DFT results

## LaSc3B in Pm-3m
DFT (LDA) results
formation energy: -0.01 eV/atom

## Al2In6P7As in P3m1
PET-OMAD-S (machine-learned potential) results
formation energy: -0.27 eV/atom

## In2O3 in C2/m
SevenNet-0 (machine-learned potential) results
formation energy: -1.53 eV/atom
expt.: In2O3 (cubic, Ia-3): formation enthalpy -925.79 kJ/mol (298.15 K)

## CdMoTa2 in Fm-3m
DFT-PBEsol results
formation energy: 0.26 eV/atom